Computed values

At the r2SCAN with spin–orbit coupling level, Cu<sub>4</sub>KSe<sub>3</sub> in P4/mmm, no. 123 (r2SCAN-relaxed structure) shows an average Fermi velocity of 3.31 ×10⁵ m/s. According to r2SCAN, an isolated 1.18 nm thick (001) slab of niobium monoarsenide (NbAs) in I4<sub>1</sub>md, no. 109 (asymmetric slab of 8 atomic layers, ordered H adlayer (8.3 atoms/nm²) on the Nb-terminated top surface, 300 K, transport along the lower-conductivity in-plane <100> direction) (remark: not checked against measurements; magnetic here, unlike the bulk, perhaps spuriously; functionals differ widely on its moments) has a width-normalised ballistic conductance for a chemical potential shift of -0.2 eV of 4.78 G₀/nm, a width-normalised ballistic conductance for a chemical potential shift of -0.1 eV of 4.35 G₀/nm, a width-normalised ballistic conductance for a chemical potential shift of +0.1 eV of 2.76 G₀/nm and a width-normalised ballistic conductance for a chemical potential shift of +0.2 eV of 2.15 G₀/nm. At the DD-RSH-CAM level, Zr on Ge's site in GeSi3 in P-4m2 (an ordered alloy) (remark: this method missed its lab check) shows a stable dopant charge state q (the only one) of 0.00 e. According to TASK, an O vacancy near the interface of amorphous Al2O3 on amorphous In3GaZn2O8 (4.2 Å into the amorphous Al2O3 from interface 2, at a site bonded to 3 Al) (remark: one site in one model; not converged with the cell's size; an unsure charge correction; a lower structure may be missing; the same calculation in HSE06 missed its lab check) has an effective Hubbard correlation energy U of the defect at charge +1 of -0.59 eV. At the r2SCAN+rVV10 level, the reaction O-[C5H13O2Si]* + Ru(EtCp)(dmpd) → O-Ru(EtCp)* + [C5H13O2Si]dmpd (Ru(EtCp)(dmpd) = (2,4-dimethylpentadienyl)(ethylcyclopentadienyl)ruthenium) at a full inhibitor layer of trimethoxy(propyl)silane (bound by Si(nPr)(OMe)3 + H* → SiC5H13O2* + CH4O; 2.8 per nm²), less one molecule per cell, on OH-terminated amorphous SiO<sub>2</sub> (4.1 OH nm⁻²) (1.45 nm² supercell) (remark: not checked against measurements; one patch of a glass that a learned potential made; the separated products may be too high; the slab has a lower form) shows a reaction energy from the separated reactants to the separated products of 2.81 eV. According to PBEsol, B1-phase Al<sub>0.75</sub>Sc<sub>0.25</sub>N with Hf occupying 6.25% of the cation sites and 2.08% of the cation sites vacant for charge compensation (fully relaxed, single Al<sub>32</sub>Sc<sub>12</sub>Hf<sub>3</sub>N<sub>48</sub> SQS) (remark: not checked against measurements) has an a-axis lattice parameter of 4.212 Å. According to rev-vdW-DF2, the Si-terminated PtSi(011) slab with W substituted at one Si site 5.1 Å below the surface (c > a > b cell setting) (remark: this method missed its lab check on pure metals) has a W-for-Si substitution energy vs. solid tungsten and silicon of 3.57 eV. At the CCSD(T)//ωB97X-D3(BJ) level, CH<sub>3</sub>CF⁻ formation by electron attachment to gas-phase CH<sub>3</sub>CF<sub>2</sub> with loss of a neutral fluorine atom (parent molecule: 1,1-difluoroethyl radical) (remark: not checked against measurements) shows a 0 K thermochemical threshold energy of 4.35 eV. At the RPBE//rev-vdW-DF2 level, the reaction CH2CHCH2O* → CH2CHCH2* + O* on Co(0001) shows a reaction barrier measured from the adsorbed reactant of 0.49 eV. At the HSE06 level, the point defect As<sub>N</sub> in β-trisilicon tetranitride (N(6h) site, q = 0, As relaxed off-center) (remark: its small supercell probably lowers the symmetry) shows an interatomic distance between As and the closest of the silicon atoms neighboring it or its unrelaxed position of 2.17 Å, an As–Si bond-stretching force constant (closest Si atom among the neighbours of As and of its original site) of 17.2 eV/Å², an arsenic–silicon separation (2nd–3rd closest Si atoms neighbouring As or its initial position) of 2.19 Å and a spring constant for stretching between arsenic and each of the 2nd through 3rd closest silicon atoms adjacent to it or to its initial position of 15.9 eV/Å². At the TASK on r2SCAN geometries level, SiGe (F-43m) with Tl on 3.12% of the Ge sites (7.3×10²⁰ cm⁻³) (ordered alloy, periodic array of neutral dopants, at the undoped r2SCAN lattice, no spin-orbit coupling) (remark: not checked against measurements) shows a hole–dopant scattering potential (rms matrix element × cell volume) for states 0.57 Å⁻¹ apart and 0.34 eV from the band edge of 140 eV Å³. According to PBEsol ΔSCF on r2SCAN+rVV10 geometries, a C atom (bonded to 3 H and Si; C-Si 1.87 Å) of intact adsorbed SiMe3(NMe2) on Ru(0001) slab with an ordered (2×2) overlayer of O adatoms in threefold hcp positions (¼ monolayer) (adsorption density 0.99 nm⁻²) (remark: its lab check passed, but had no case like this) has a binding energy of the C 1s photoemission line (zero at the Fermi level, calibrated using one measured line) of 283.77 eV. According to PBEsol on HSE06 geometries, Te on Si's site in diamond cubic Si in Fd-3m (charge +1, spin 1/2, about Td symmetry, nucleus: Si with 4 Si at 2.36 Å, 5.91 Å from the atom with the most spin, mean of 12 alike) (remark: probably depends on the cell's size; sensitive to the k-mesh; rough, as it's sensitive to the k-mesh; the isotropic part lacks core polarization) has a Fermi-contact hyperfine coupling a for silicon-29 of -5.07 MHz and a ²⁹Si dipolar hyperfine coupling T (A∥ = a<sub>iso</sub> + 2T) of -0.13 MHz. According to HSE06, the O<sub>2</sub> interstitial in amorphous InGaZnO<sub>4</sub> with a low mass density of 5.53 g cm⁻³ (void-adjacent site where it sits as triplet O<sub>2</sub> in charge state 0, neither O bonded to a metal, E<sub>F</sub> at the CBM, relative to O<sub>2</sub> gas) (remark: a learned potential made the glass; not checked against measurements, and a related check on crystals missed; without dispersion; one site in one model; includes a lasting rearrangement of the glass) has a formation energy in charge state -1 of 0.16 eV. At the a collision-limit estimate on CCSD(T)//PBE0-D3(BJ) level, the gas-phase reaction GeMe3(NiPr2) → GeMe3 + NiPr2 (remark: not checked against measurements) shows a maximum possible log10 k∞ at 200 °C, k∞ in s⁻¹ of -14.1, a maximum possible log10 k∞ at 300 °C, k∞ in s⁻¹ of -8.2 and a maximum possible log10 k∞ at 400 °C, k∞ in s⁻¹ of -4.0. According to HSE06, a Si dangling bond (backed by three Si, a centre of the Pb family) with added H near the interface of SiO2 on Si(110) (0.9 Å into the Si from interface 2) (remark: one site in one model; shallow levels aren't counted; a lower structure may be missing) has a charge state stable for all Fermi levels in the Si band gap of 0.00 e.